First-principles data

[optB88-vdW//rev-vdW-DF2] RhCl(CO)2 on Al/Rh-terminated RhAl(110) with 4.0 preadsorbed C2H5 per nm², 1.01 nm² cell (remark: the same calculation in rev-vdW-DF2 missed its lab check on clean surfaces): energy of adsorption (negative = exothermic) = -3.00 eV